DFT results

AgInSeS (space group Cc), holes
functional: r2SCAN+SOC
remark: The undoped crystal's own electrons and holes change the coefficient by 10 μV/K or more up to 10¹⁹ per cm³ at 900 K, and the second set's often at heavier doping and lower temperature too. Those values, of which some even have their sign reversed, hang on the gap, and on giving electrons and holes the same relaxation time. r2SCAN usually makes a gap too narrow. HSE06 gives these bands a gap of 1.22 eV
thermopower at room temperature for a doping level of 1e+18 cm⁻³: 463 μV K⁻¹
thermopower at room temperature for a doping level of 1e+19 cm⁻³: 276 μV K⁻¹
thermopower at room temperature for a doping level of 1e+20 cm⁻³: 141 μV K⁻¹
thermopower at room temperature for a doping level of 1e+21 cm⁻³: 65 μV K⁻¹

cubic LaGaF6 (space group Fm-3m), conduction-band electrons
functional: HSE06+SOC
thermopower at room temperature for a doping level of 1e+18 cm⁻³: -442 μV K⁻¹
thermopower at room temperature for a doping level of 1e+19 cm⁻³: -248 μV K⁻¹
thermopower at room temperature for a doping level of 1e+20 cm⁻³: -88 μV K⁻¹

tetragonal gallium monoxide (GaO) (space group P4_12_12), holes
functional: HSE06+SOC
remark: The holes are so heavy that they may hop rather than move in bands, which the calculation assumes
thermopower at room temperature for a doping level of 1e+18 cm⁻³: 832 μV K⁻¹
thermopower at room temperature for a doping level of 1e+19 cm⁻³: 633 μV K⁻¹
thermopower at room temperature for a doping level of 1e+20 cm⁻³: 434 μV K⁻¹
thermopower at room temperature for a doping level of 1e+21 cm⁻³: 233 μV K⁻¹

monoclinic La2ScInO6 (space group P2_1/c), conduction-band electrons
functional: HSE06+SOC
thermopower at room temperature for a doping level of 1e+18 cm⁻³: -439 μV K⁻¹
thermopower at room temperature for a doping level of 1e+19 cm⁻³: -251 μV K⁻¹
thermopower at room temperature for a doping level of 1e+20 cm⁻³: -120 μV K⁻¹
thermopower at room temperature for a doping level of 1e+21 cm⁻³: -43 μV K⁻¹

monoclinic Pb3Zr2TiO9 (space group Cm), holes
functional: HSE06+SOC
thermopower at room temperature for a doping level of 1e+18 cm⁻³: 466 μV K⁻¹
thermopower at room temperature for a doping level of 1e+19 cm⁻³: 270 μV K⁻¹
thermopower at room temperature for a doping level of 1e+20 cm⁻³: 112 μV K⁻¹
thermopower at room temperature for a doping level of 1e+21 cm⁻³: 54 μV K⁻¹

monoclinic Ag2HgSnSe3S (space group Cm), holes
functional: r2SCAN+SOC
remark: The undoped crystal's own electrons and holes change the coefficient by 10 μV/K or more up to 10¹⁸ per cm³ at 300 K, up to 10¹⁹ at 600 K and up to 10²⁰ at 900 K, and the second set's often at heavier doping and lower temperature too. Those values, of which some even have their sign reversed, hang on the gap, and on giving electrons and holes the same relaxation time. r2SCAN usually makes a gap too narrow. HSE06 gives these bands a gap of 0.57 eV
thermopower at room temperature for a doping level of 1e+18 cm⁻³: 122 μV K⁻¹
thermopower at room temperature for a doping level of 1e+19 cm⁻³: 326 μV K⁻¹
thermopower at room temperature for a doping level of 1e+20 cm⁻³: 172 μV K⁻¹
thermopower at room temperature for a doping level of 1e+21 cm⁻³: 72 μV K⁻¹

alpha-sodium hydroxide (space group Cmcm), conduction-band electrons
functional: HSE06+SOC
thermopower at room temperature for a doping level of 1e+18 cm⁻³: -406 μV K⁻¹
thermopower at room temperature for a doping level of 1e+19 cm⁻³: -215 μV K⁻¹
thermopower at room temperature for a doping level of 1e+20 cm⁻³: -70 μV K⁻¹

monoclinic Sr2Al2SiO7 (space group P2_1), conduction-band electrons
functional: HSE06+SOC
thermopower at room temperature for a doping level of 1e+18 cm⁻³: -386 μV K⁻¹
thermopower at room temperature for a doping level of 1e+19 cm⁻³: -197 μV K⁻¹
thermopower at room temperature for a doping level of 1e+20 cm⁻³: -60 μV K⁻¹

rhombohedral RbScS2 (space group R-3m), conduction-band electrons
functional: r2SCAN+SOC
thermopower at room temperature for a doping level of 1e+18 cm⁻³: -569 μV K⁻¹
thermopower at room temperature for a doping level of 1e+19 cm⁻³: -372 μV K⁻¹
thermopower at room temperature for a doping level of 1e+20 cm⁻³: -185 μV K⁻¹
thermopower at room temperature for a doping level of 1e+21 cm⁻³: -57 μV K⁻¹

tetragonal inverse spinel magnesium orthostannate, conduction-band electrons
functional: HSE06+SOC
thermopower at room temperature for a doping level of 1e+18 cm⁻³: -357 μV K⁻¹
thermopower at room temperature for a doping level of 1e+19 cm⁻³: -171 μV K⁻¹
thermopower at room temperature for a doping level of 1e+20 cm⁻³: -49 μV K⁻¹

cubic ZnBe3Se4 (space group P-43m), conduction-band electrons
functional: r2SCAN+SOC
thermopower at room temperature for a doping level of 1e+18 cm⁻³: -494 μV K⁻¹
thermopower at room temperature for a doping level of 1e+19 cm⁻³: -298 μV K⁻¹
thermopower at room temperature for a doping level of 1e+20 cm⁻³: -122 μV K⁻¹
thermopower at room temperature for a doping level of 1e+21 cm⁻³: -31 μV K⁻¹

monoclinic AgHgPS4 (space group Pc), holes
functional: r2SCAN+SOC
thermopower at room temperature for a doping level of 1e+18 cm⁻³: 502 μV K⁻¹
thermopower at room temperature for a doping level of 1e+19 cm⁻³: 307 μV K⁻¹
thermopower at room temperature for a doping level of 1e+20 cm⁻³: 142 μV K⁻¹
thermopower at room temperature for a doping level of 1e+21 cm⁻³: 47 μV K⁻¹